DFT (r2SCAN) run on Nb4 Ru1 (10-17) surface [R-3m, No. 166] finished: surface energy γ = 2.7 J/m²